Computed values

Formula	Case	Theory	Remark	Relative stacking energy (AbbA BccB set to zero) [meV per unit cell]	Perpendicular distance between facing atomic planes of neighbouring layers [Å]
AbbA AbbA stacking of a parallel GaSe bilayer	with -2% biaxial strain applied, stacking notation starts at the bottom, capitals mark anions	optB86b-vdW	not checked against measurements; sensitive to the choice of valence shells	63.76	3.848